First-principles data

We ran r2SCAN+rVV10 on single Co atom on freestanding monolayer 1H-WSe₂ with one W and three adjacent Se atoms removed from the upper face (at the transition state for passing through) and found that its structural deformation energy of the sheet is 1.17 eV.
When one Mo atom on free-standing monolayer h-BN with a 21.8° tilt boundary of pentagons and heptagons, with B-B bonds (at the transition state for passing through) is calculated with r2SCAN+rVV10, the structural deformation energy of the sheet is 7.14 eV.
When one Ne atom on free-standing monolayer h-BN with a six-atom hole (one ring) whose 6 rim atoms each carry one H (at the transition state for passing through) is calculated with r2SCAN+rVV10, the energy penalty for distortion of the host sheet is 0.32 eV and the total magnetic moment μ_tot (spin contribution) is 0.00 μ_B.
When one Sr atom on free-standing pristine monolayer 1H-MoTe2 (at the transition state for passing through) is calculated with r2SCAN+rVV10, the structural deformation energy of the sheet is 5.38 eV.
We ran r2SCAN+rVV10 on one Ir atom on free-standing monolayer h-BN with a single B vacancy whose 3 rim atoms are replaced by O (at the transition state for passing through) and found that its structural deformation energy of the sheet is 4.03 eV.
When lone Sb atom on a substrate-free pristine 1H-MoTe₂ single layer (at the transition state for passing through) is calculated with r2SCAN+rVV10, the structural deformation energy of the sheet is 4.77 eV.
When single Pd atom on unsupported 1H-phase TaS₂ monolayer with one substitutional O at an upper-face S site (at the transition state for passing through) is calculated with rev-vdW-DF2, the structural deformation energy of the sheet is 4.14 eV.
We ran r2SCAN+rVV10 on lone Zn atom on a substrate-free pristine 1H-MoSe₂ single layer (at the transition state for passing through) and found that its structural deformation energy of the sheet is 5.25 eV.
When one Ca atom on free-standing monolayer 1H-NbS2 with two S vacancies, one in each face and as close as they can be (at the transition state for passing through) is calculated with rev-vdW-DF2, the structural deformation energy of the sheet is 3.28 eV.
We ran r2SCAN+rVV10 on lone Na atom on a substrate-free pristine 1H-MoSe₂ single layer (at the transition state for passing through) and found that its structural deformation energy of the sheet is 5.73 eV.
When single Hf atom on freestanding 1H-MoS₂ monolayer with an S divacancy formed by removing the top and bottom S atoms of one column (at the transition state for passing through) is calculated with r2SCAN+rVV10, the structural deformation energy of the sheet is 5.39 eV.
When one Ta atom on free-standing monolayer 1H-MoS2 with a vacancy of one Mo and all its six S neighbours (at the transition state for passing through) is calculated with r2SCAN+rVV10, the structural deformation energy of the sheet is 1.40 eV.
When Sr on free-standing graphene with an N_4 divacancy (N substituting rim carbons) (at the transition state for passing through) is calculated with r2SCAN+rVV10, the structural deformation energy of the sheet is 2.75 eV.
We ran r2SCAN+rVV10 on Au (single atom) / free-standing pristine hexagonal SiO₂ bilayer (at the transition state for passing through) and found that its structural deformation energy of the sheet is 0.20 eV.
When lone cesium atom on a free-standing one-layer 1H-TaS₂ membrane with one missing S atom in the top face (at the transition state for passing through) is calculated with rev-vdW-DF2, the structural deformation energy of the sheet is 6.19 eV.
When one Fe atom on free-standing monolayer 1H-MoS2 with a 21.8° tilt boundary of pentagons and heptagons, with S-S bonds (at the transition state for passing through) is calculated with r2SCAN+rVV10, the structural deformation energy of the sheet is 1.06 eV.
When single Zn atom on freestanding 1T-ZrS₂ monolayer with one S vacancy in the top S layer (at the transition state for passing through) is calculated with r2SCAN+rVV10, the structural deformation energy of the sheet is 0.73 eV.
When single Bi atom on freestanding monolayer 1H-WSe₂ with one W and three adjacent Se atoms removed from the upper face (at the transition state for passing through) is calculated with r2SCAN+rVV10, the structural deformation energy of the sheet is 1.95 eV.
We ran r2SCAN+rVV10 on single Y atom on a suspended 1T-PtSe₂ monolayer containing a single Pt vacancy (at the transition state for passing through) and found that its structural deformation energy of the sheet is 3.91 eV.
When single Ti atom on freestanding pristine monolayer 1T-PtS₂ (at the transition state for passing through) is calculated with r2SCAN+rVV10, the structural deformation energy of the sheet is 3.31 eV.
We ran r2SCAN+rVV10 on free-standing defect-free H-phase WSe₂ monolayer with one Au adatom, at 6% biaxial tensile strain (at the transition state for passing through) and found that its structural deformation energy of the sheet is 4.40 eV.
We ran r2SCAN+rVV10 on Sn/GaSe monolayer with one upper-face Se monovacancy (one Sn atom, no substrate) (at the transition state for passing through) and found that its structural deformation energy of the sheet is 4.25 eV.
We ran r2SCAN+rVV10 on single Mg atom on freestanding 1T-TiS₂ monolayer with one S vacancy in the top S layer (at the transition state for passing through) and found that its structural deformation energy of the sheet is 3.55 eV.
When single Ir atom on freestanding 1H-WSe₂ monolayer with two adjacent Se column vacancies (four Se atoms missing) (at the transition state for passing through) is calculated with r2SCAN+rVV10 (remark: the top is a crossing of two electronic states), the structural deformation energy of the sheet is 2.22 eV.